Simulation summary

crystal; space group; case; functional; remark; result; measured
SrMg2; P63/mmc; neutral Sr vacancy, 36-atom cell; AM05; -; near-Fermi-level density of states (DOS, window half-width ≈ 0.4 eV) 0.706 states/eV per atom; -
HfZrO4 (HZO); Pc; (010) slab, 15.1 Å film; PBEsol; -; surface energy σ 1.9 J/m^2; -
Ge3Si3N8; Cc; indium substituting for germanium (site 1 of 3), 1 in 6; PBE; -; "unit-cell parameter a 8.221 Å; b-axis lattice constant 14.13 Å; cell length c 5.847 Å; avg. dopant–NN distance (4 neighbors) 2.062 Å; volume change per atom 3.568 %"; -
Ge3Si3P4As2; Cm; nanosheet, 1 layer; r²SCAN+D3(BJ); doubtful; ionization potential (IP) 5.7 eV; -
TiSnS4(110); Imma; 5.1 Å film; PBEsol; -; ionization potential (IP) 6.1 eV; -
AuCd; P-6m2; -; PBE; -; "near-Fermi-level density of states (DOS, window half-width ≈ 0.2 eV) 0.323 states/eV per atom; Fermi-surface average of v_F 11.40 10⁵ m/s"; -
GeBiAsSe4; -; nanosheet; PBEsol; doubtful; ionization potential (IP) 5.0 eV; -
CrFeCoZn(110); F-43m; 8.2 Å film; PBEsol; doubtful; "average nearest-neighbor distance 2.366 Å; z_max − z_min of the slab's atomic positions 7.076 Å; minimum atomic pair distance r_min 2.203 Å"; -
3R-MoS2; R3m; sheet, 3 layers; LDA; doubtful; electron affinity χ 4.5 eV; MoS2 (P63/mmc): electron affinity = 4 eV
Sn2Si4C5Ge; Pm; neutral lithium interstitial, 24-atom cell, from the pure elements; r2SCAN; -; ΔE_f -0.2 eV; -
TiPtSe4; P-3m1; rhodium substituting for platinum, 1 in 6; r²SCAN+D3(BJ)-ATM; doubtful: it includes the strain energy of another functional's geometry; substitution energy -0.2 eV; -
In2GaAsP2; Cc; -; PBE+D3; doubtful: it includes the strain energy of another functional's geometry; ΔE_mix vs. Cmc21 Ga3AsP2 and Cmc21 In3AsP2 4.403 meV/atom; -
PtCuAl2; P21; -; MACE-MPA-0 (machine-learned potential); -; formation energy -0.7 eV/atom; -
rutile vanadium dioxide; -; -; PBE; -; "near-Fermi-level density of states (DOS, window half-width ≈ 0.2 eV) 0.514 states/eV per atom; spin polarisation in the vicinity of the Fermi level 98.01 %; largest single-site spin moment (m_max) 1.034 μ_B"; -
SiC2N4; Pn-3m; Al substituting for C, 1 in 8; MACE-MPA-0 (machine-learned potential); -; substitution energy 2.1 eV; -
cesium tin(IV) iodide double perovskite(111); -; 20.0 Å film; PBEsol; -; electron affinity χ 5.5 eV; -